First-principles data

optB88-vdW//r²SCAN+rVV10 run on amorphous SiO2 with 4.1 OH per nm², reaction O-H* + Ru(tmm)(CO)3 → O-Ru(CO)3(tmm·H)* (Ru(tmm)(CO)3 = tricarbonyl(trimethylenemethane)ruthenium) at a full inhibitor layer of butanoic acid (bound by nPrCOOH + OH* → C4H7O2* + H2O; 3.4 per nm²), 1.45 nm² cell (remark: not checked against measurements; an unconfirmed saddle; one patch of a glass that a learned potential made; the slab has a lower form) finished: transition-state energy relative to the separated reactants = 0.90 eV, energy barrier with respect to the adsorbed state = 1.83 eV, increase in TS energy caused by the inhibitor, relative to the uninhibited surface, each at its best site = 1.00 eV